{"formula": "M'-yttrium tantalate", "sg": "P2/c", "case": "neutral Y-on-Ta antisite, pure-element reservoirs, 24-atom supercell", "xc": "DFT (r2SCAN)", "defect formation enthalpy ΔH_f [eV]": 4.2}
{"formula": "ordered Cd₀.₅Hg₀.₅Se", "sg": "P3m1", "case": "neutral Hg-on-Cd antisite, pure-element reservoirs, 36-atom supercell", "xc": "PET-OMat-S (machine-learned potential)", "defect formation enthalpy ΔH_f [eV]": 0.9}
{"formula": "Au₂InSn₂Sb", "sg": "P4̄m2", "case": "neutral Sn-on-Sb antisite, pure-element reservoirs, 24-atom supercell", "xc": "DFT (PBE)", "remark": "doubtful: it includes the strain energy of another functional's geometry", "defect formation enthalpy ΔH_f [eV]": -0.3}
{"formula": "HfZrO4", "sg": "Pc", "case": "neutral O vacancy (site 1 of 4), 24-atom cell, from the pure elements", "xc": "MACE-MPA-0+D3(BJ) (machine-learned potential)", "defect formation enthalpy ΔH_f [eV]": 6.5}